Calculated properties

Crystal  Case  Method  Remark  Result
hydroxylated monoclinic ZrO2(-111) facet bearing 4.5 bridging OH groups per square nanometer  reaction SiMe2(NMe2)2 → SiMe2(NMe2)* + NMe2* (SiMe2(NMe2)2 = bis(dimethylamino)dimethylsilane), 1.33 nm² cell, gas at 10 Pa  transition-state theory on optB88-vdW//r2SCAN+rVV10  r2SCAN+rVV10 missed its lab check on sticking probabilities; a lower path may exist; includes a rearrangement of the surface; with estimated vibrations  base-10 logarithm of the unimolecular rate constant from the adsorbed state in s⁻¹ at 250 °C -2.9
non-crystalline HfO2 with 6.7 surface OH groups per square nanometer  reaction PhSH → SPh* + H* (by S-H scission; PhSH = benzenethiol), 1.19 nm² cell, gas at 10 Pa  transition-state theory on optB88-vdW//r2SCAN+rVV10  r2SCAN+rVV10 missed its lab check on sticking probabilities; one patch of a glass that a learned potential made; with estimated vibrations  base-10 logarithm of the unimolecular rate constant from the adsorbed state in s⁻¹ at 250 °C 12.0
non-crystalline SiO2 with 4.1 surface OH groups per square nanometer  reaction [CH3O3S]* + Ru(EtCp)2 → EtCp* + [CH3O3S]Ru(EtCp) (Ru(EtCp)2 = bis(ethylcyclopentadienyl)ruthenium) at a full inhibitor layer of methanesulfonic acid (bound by MeSO3H + OH* → CH3SO3* + H2O; 3.4 per nm²), less one molecule per cell,, 1.45 nm² cell, gas at 10 Pa  transition-state theory on optB88-vdW//r2SCAN+rVV10  not checked against measurements; from a constrained structure, not a true saddle; one patch of a glass that a learned potential made; the constraint may raise the top; the slab has a lower form; with estimated vibrations  base-10 logarithm of the unimolecular rate constant from the adsorbed state in s⁻¹ at 250 °C -24.2
Cu2O(100) model of the Cu native oxide, with 5.6 bridging OH sites per nm²  reaction Hf(OtBu)4 → Hf(OtBu)3* + OtBu* (with further changes of bonds; Hf(OtBu)4 = tetrakis(tert-butoxo)hafnium), 1.43 nm² cell, gas at 10 Pa  transition-state theory on rev-vdW-DF2//r2SCAN+rVV10  this method missed its lab check on sticking probabilities; crowded by its periodic images; includes a rearrangement of the surface; with estimated vibrations  base-10 logarithm of the unimolecular rate constant from the adsorbed state in s⁻¹ at 250 °C 7.2
amorphous Si3N4, surface groups: 4.3 NH2/nm² + 4.3 NH/nm²  reaction [C6H4N3]* + HfCp(NMe2)3 → NMe2* + [C6H4N3]Hf(C5H5)(NMe2)2 (HfCp(NMe2)3 = (cyclopentadienyl)tris(dimethylamido)hafnium) at a full inhibitor layer of benzotriazole (bound by benzotriazole + NH2* → C6H4N3* + NH3; 3.4 per nm²), less one molecule per cell,, 1.16 nm² cell, gas at 10 Pa  transition-state theory on rev-vdW-DF2//r2SCAN+rVV10  not checked against measurements; its edge-sharing tetrahedra may be unusually reactive; one patch of a glass that a learned potential made; the slab has a lower form; with estimated vibrations  base-10 logarithm of the unimolecular rate constant from the adsorbed state in s⁻¹ at 250 °C -14.8
Si(100)-(2×1) with two H per dimer, one on each dimer atom  reaction Si-H* + TiI4 → Si-TiI3* + HI, 1.18 nm² cell, gas at 10 Pa  transition-state theory on optB88-vdW//r2SCAN+rVV10  r2SCAN+rVV10 missed its lab check on sticking probabilities; with estimated vibrations  base-10 logarithm of the unimolecular rate constant from the adsorbed state in s⁻¹ at 250 °C -3.7
bare Ru(0001)  reaction [C2H3O2]* + Hf(NO3)4 → NO3* + [C2H3O2]Hf(NO3)3* at a full inhibitor layer of acetic acid (bound by AcOH → C2H3O2* + ½ H2; 7.6 per nm²), 1.57 nm² cell, gas at 10 Pa  transition-state theory on optB88-vdW//r2SCAN+rVV10  not checked against measurements; an inhibitor lifts off the surface, over an unknown barrier; an unconfirmed saddle; the adsorbed precursor is ionized, so this holds only at about one per cell; with estimated vibrations  base-10 logarithm of the unimolecular rate constant from the adsorbed state in s⁻¹ at 250 °C 5.6
clean tungsten (110) surface  reaction [C2H3O2]* + MoCp2H2 → H* + [C2H3O2]MoH(C5H5)2* (MoCp2H2 = bis(cyclopentadienyl)dihydridomolybdenum) at a full inhibitor layer of acetic acid (bound by AcOH → C2H3O2* + ½ H2; 7.4 per nm²), 1.48 nm² cell, gas at 10 Pa  transition-state theory on rev-vdW-DF2//r2SCAN+rVV10  not checked against measurements; from a constrained structure, not a true saddle; with estimated vibrations  base-10 logarithm of the unimolecular rate constant from the adsorbed state in s⁻¹ at 250 °C -75.4
clean molybdenum (110) surface  reaction [C2H3O]* + Ru(EtCp)2 → EtCp* + [C2H3O]Ru(EtCp)* (Ru(EtCp)2 = bis(ethylcyclopentadienyl)ruthenium) at a full inhibitor layer of acetic acid (bound by AcOH → C2H3O* + O* + ½ H2; 3.9 per nm²), 1.54 nm² cell, gas at 10 Pa  transition-state theory on optB88-vdW//r2SCAN+rVV10  not checked against measurements; an unconfirmed saddle; its electronic state is in doubt; with estimated vibrations  base-10 logarithm of the unimolecular rate constant from the adsorbed state in s⁻¹ at 250 °C -13.7
clean (100)-oriented TiN surface  reaction MeSH → CH3S* + H* (by C-H scission, with the H going to the surface's N; MeSH = methanethiol), 1.16 nm² cell, gas at 10 Pa  transition-state theory on optB88-vdW//r2SCAN+rVV10  r2SCAN+rVV10 missed its lab check on sticking probabilities; with estimated vibrations  base-10 logarithm of the unimolecular rate constant from the adsorbed state in s⁻¹ at 250 °C 1.0
non-crystalline Al2O3 with 7.2 surface OH groups per square nanometer  reaction O-H* + MoCl5 → O-MoCl4* + HCl at a full inhibitor layer of phenol (bound by phenol + OH* → C6H5O* + H2O; 3.6 per nm²), 1.11 nm² cell, gas at 10 Pa  transition-state theory on rev-vdW-DF2//r2SCAN+rVV10  not checked against measurements; from a constrained structure, not a true saddle; one patch of a glass that a learned potential made; the slab has a lower form; with estimated vibrations  base-10 logarithm of the unimolecular rate constant from the adsorbed state in s⁻¹ at 400 °C -6.3
clean rhodium (111) surface  reaction BuSH → C4H9S* + H* (by C-H scission; BuSH = butanethiol), 0.99 nm² cell, gas at 10 Pa  transition-state theory on optB88-vdW//r2SCAN+rVV10  r2SCAN+rVV10 missed its lab check on sticking probabilities; a lower path may exist; its electronic state is in doubt; r2SCAN+rVV10's magnetism here may be an artefact; with estimated vibrations  base-10 logarithm of the unimolecular rate constant from the adsorbed state in s⁻¹ at 250 °C 7.0
model native oxide of Mo: a-MoO3, 4.1 OH nm⁻²  reaction Ru(acac)2(CO)2 → Ru(acac)2(CO)* + CO (Ru(acac)2(CO)2 = bis(acetylacetonato)dicarbonylruthenium), 1.46 nm² cell, gas at 10 Pa  transition-state theory on rev-vdW-DF2//r2SCAN+rVV10  this method missed its lab check on sticking probabilities; an upper limit; from a constrained structure, not a true saddle; its electronic state is in doubt; one patch of a glass that a learned potential made; with estimated vibrations  base-10 logarithm of the unimolecular rate constant from the adsorbed state in s⁻¹ at 250 °C -7.3
non-crystalline TiO2 with 4.1 surface OH groups per square nanometer  reaction Ru(tmm)(CO)3 → Ru(tmm)(CO)2* + CO (Ru(tmm)(CO)3 = tricarbonyl(trimethylenemethane)ruthenium) at a full inhibitor layer of trimethoxy(propyl)silane (bound by Si(nPr)(OMe)3 + H* → SiC5H13O2* + CH4O; 2.0 per nm²), less one molecule per cell,, 1.46 nm² cell, gas at 10 Pa  transition-state theory on rev-vdW-DF2//r2SCAN+rVV10  not checked against measurements; an unconfirmed saddle; one patch of a glass that a learned potential made; with estimated vibrations  base-10 logarithm of the unimolecular rate constant from the adsorbed state in s⁻¹ at 250 °C -6.6
amorphous Ta2O5 surface with 4.7 OH groups per nm² after Ru(tmm)(CO)3 reacts with O-H* to form O-Ru(CO)3(tmm·H)*  reaction Ru(CO)3(tmm·H)* + H2 → Ru(CO)2(tmm·H)(H2)* + CO, 1.27 nm² cell, gas at 10 Pa  transition-state theory on optB88-vdW//r2SCAN+rVV10  not checked against measurements; a lower path may exist; one patch of a glass that a learned potential made; the slab has a lower form; with estimated vibrations  base-10 logarithm of the unimolecular rate constant from the adsorbed state in s⁻¹ at 250 °C -1.1